Crystal & Space group & Functional & Result \\
\hline
GeSi2O6 & I-42m & HSE06 hybrid DFT & theoretical minimum vertical gap between the valence and conduction bands 6.93 eV \\
CaIrAs & Cmcm, orthorhombic & r2SCAN meta-GGA & mass per unit volume 8.97 g/cm^3; energy relative to competing phases 30 meV atom⁻¹; cohesive energy (E$_{coh}$) 4.88 eV per atom; N(E$_{F}$) 0.28 per eV per atom \\